* h-boron nitride, V_N, at the measured lattice, charge 0, spin 1/2, about Cs symmetry, nucleus: N with 3 B at 1.44 to 1.45 Å, 3.12 Å from the atom with the most spin: PBEsol on HSE06 geometries ¹⁴N isotropic hyperfine coupling constant 2.90 MHz, b(¹⁴N) in A∥ = a + 2b 0.73 MHz, ¹⁴N NQCC 0.16 MHz, net spin within the atom's Voronoi cell 0.016 electrons